Computed values

Within r²SCAN+rVV10, a V_Sr^0 center in Sn2SrO3 (Pcca) (strontium chemical potential at its upper limit) (remark: ends as Sn on Sr's site beside a vacancy of Sn) is found to have a change in total magnetic moment of 0.0 μB.